Simulation summary

Compound	Symmetry	Theory	n-type doping limit below the conduction band minimum [eV]	p-type doping limit above the VBM [eV]
Mg2Zn3TeS4	P21	the study of doping limits (r²SCAN, against HSE06's band edges)	0.47	0.19